- amorphous In-Ga-Zn oxide (In:Ga:Zn = 1:2:1), O atom (neighbours Ga at 1.94 Å (which has 5 O), Ga at 1.98 Å (5 O), Zn at 1.99 Å (4 O), Zn at 2.48 Å (4 O); 2.53 Å from the defect) at an O vacancy (charge 0; the missing O was bonded to 1 In and 2 Zn; nearest metals Zn at 1.6 Å, In at 1.6 Å, Zn at 1.9 Å, Ga at 3.4 Å and Ga at 3.6 Å): LAK ΔSCF on r2SCAN geometries (remark: not checked against measurements; a learned potential made the glass) O 1s core-level shift (CLS) from the mean O binding energy in the pristine film -0.30 eV
- bare bixbyite Y2O3(111), C atom (in C5H7O2; bonded to 3 H and C; one of 2 alike) of reacted acetylacetone (enol) (split into C5H7O2 (on Y) and H (on O)), coverage 0.52 per nm²: r2SCAN ΔSCF on r2SCAN+rVV10 geometries (remark: not checked against measurements; other products may be lower) core-level C 1s binding-energy shift relative to C bonded to 3 H and C in gaseous Hacac, a mean over 2 such atoms -0.65 eV, initial-state part of the C 1s shift (relative to C bonded to 3 H and C in gaseous Hacac, a mean over 2 such atoms) 0.54 eV, final-state (screening) part of the C 1s shift (relative to C bonded to 3 H and C in gaseous Hacac, a mean over 2 such atoms) -1.19 eV
- amorphous Si<sub>3</sub>N<sub>4</sub> substrate covered with NH<sub>2</sub> at 4.3 per nm² and NH at 4.3 per nm², etch step (*N)3Si(NH2) + HF(g) + NH3(g) → (*N)3SiF + NH3(g) + NH3(g) (HF replacing NH2, with NH3 as the proton's relay), scission of the 1.72 Å bond at the Si with starting Si-N bonds of 1.72, 1.75, 1.77 and 1.77 Å, in-plane cell area 1.16 nm²: transition-state theory on RPBE//r2SCAN+rVV10 (remark: r2SCAN+rVV10 missed its lab check on barriers; its edge-sharing tetrahedra may be unusually reactive; one patch of a glass that a learned potential made; one site of one small amorphous model; the barrier may be largely the molecule's release from another site; the surface is metastable, as it has a lower form) decadic logarithm of the barrier-crossing rate constant in s⁻¹ from the adsorbed state at 25 °C -10.3, decadic logarithm of the barrier-crossing rate constant in s⁻¹ from the adsorbed state at 250 °C -0.4, decadic logarithm of the barrier-crossing rate constant in s⁻¹ from the adsorbed state at 600 °C 4.9
- baddeleyite (ZrO<sub>2</sub>), Ti on the Zr site neighboring an O-site vacancy, charge +1, spin 1/2, on the O site with 3 Zr at a mean 2.09 Å, about C1 symmetry, nucleus: Ti with 6 O at 1.95 to 2.33 Å, part of the defect and with the most spin: r2SCAN on HSE06 geometries (remark: transition-metal guests' couplings missed their lab check; much of the isotropic part may be the PAW potential's error; the orbital term is left out, and may be large; in a test radical the isotropic part was over 25% off the all-electron value) A<sub>iso</sub>(⁴⁷Ti) -0.67 MHz
- SiF<sub>3</sub>-N(SiH<sub>3</sub>)<sub>2</sub> + H2O reaction in aqueous solution (Si–N cleavage, silicon nitride cluster model), 2 additional explicit water molecules, pure water, associative mechanism: B3LYP-D4/C-PCM (remark: this method missed its lab check; ωB97M-V's Si-N barriers are far below those from measured etch rates) rise in G at 25 °C evaluated between the same two points as the ωB97M-V barrier 48.5 kJ/mol
- amorphous InGaZnO_x (In/Ga/Zn molar ratio 1/3/2), O atom (bonded to 2 Ga and 2 Zn; 3.63 Å from the defect) at interstitial H (charge +1; as a hydroxyl; nearest metals Ga at 2.5 Å, Ga at 2.5 Å, Ga at 3.3 Å, Zn at 3.4 Å and Ga at 3.5 Å): LAK on r2SCAN geometries (remark: such values missed their lab check; a learned potential made the glass) nuclear quadrupole coupling constant C_Q of ¹⁷O 2.74 MHz
- clean (10-10) facet of AlN, ordered monolayer of the amine C8H19N (R-NH2 → RNH2*, R = octyl), 3.24 molecules/nm², 1 per cell: optB88-vdW on rev-vdW-DF2 geometries (remark: not checked against measurements; protons moved, so the layer isn't quite the equation's product) reaction energy per molecule relative to the uncoated surface and gas-phase molecules (negative = favorable) -3.41 eV
- Pd<sub>2</sub>Si (P-62m, no. 189), aluminum impurity atoms dissolved, rich limits from the elemental reference phases or the onset of spontaneous vacancy formation, neglecting secondary compound phases: RPBE on r2SCAN geometries (remark: not checked against measurements; this route is in doubt) activation energy for interstitial diffusion at equilibrium under Pd-rich conditions, referenced to the most stable site 4.80 eV, activation energy for interstitial diffusion at equilibrium under Si-rich conditions, referenced to the most stable site 3.08 eV
- interstitial H near the interface of amorphous HfO2 on amorphous Al2O3, 1.9 Å into the amorphous Al2O3 from interface 1, bonded to 1 O at charge +1, bonded to 2 Al at charge -1, Fermi level at the VBM of amorphous HfO2, against H2 molecules: DFT-HSE06 (remark: one site in one model; the H stays a proton, with its electrons on the stack's own atoms; not checked against measurements) E^f (q = 0) 1.92 eV
- RhSi (Pnma), Ga migration by the vacancy mechanism, on Si's site, paired with a vacancy of Si, axes b < a < c: PBEsol on r2SCAN geometries (remark: the same calculation in r2SCAN missed its lab check) Q at fixed vacancy concentration 0.84 eV
- amorphous InGaZnO_x (In/Ga/Zn molar ratio 5/1/3), In atom (bonded to 5 O; 3.08 Å from the defect) at interstitial H (charge -1; as a hydroxyl; nearest metals Zn at 2.6 Å, In at 2.6 Å, Ga at 2.6 Å, Zn at 2.6 Å and Ga at 2.7 Å): DFT-r2SCAN (remark: not checked against measurements; a learned potential made the glass; it may ionize in a larger cell; metals trap two of the electrons, and in HSE06 such forms are almost never as stable as charge +1; includes a lasting rearrangement of the glass; without the cell's charged background, about 0.2 eV higher per unit of positive charge; with the core hole its sign may differ) initial-state indium 1s core-electron binding energy minus its mean value in the film without defects 0.27 eV, initial-state contribution to the In 1s binding energy shift, referenced to the same atom with no defect present 0.03 eV
- gaseous SiH3(nBu), name: butylsilane: G0W0@ωB97X-D3(BJ)//ωB97X-D3(BJ) ionisation energy of occupied level 1, counted from the highest, degenerate levels grouped 10.8 eV, ionisation energy of occupied level 2, counted from the highest, degenerate levels grouped 12.0 eV, ionisation energy of occupied level 3, counted from the highest, degenerate levels grouped 12.1 eV, ionisation energy of occupied level 4, counted from the highest, degenerate levels grouped 12.2 eV, ionisation energy of occupied level 5, counted from the highest, degenerate levels grouped 12.4 eV, ionisation energy of occupied level 6, counted from the highest, degenerate levels grouped 13.1 eV